- CsAgC2 in P4/mmm: HSE06 calculated band gap 3.47 eV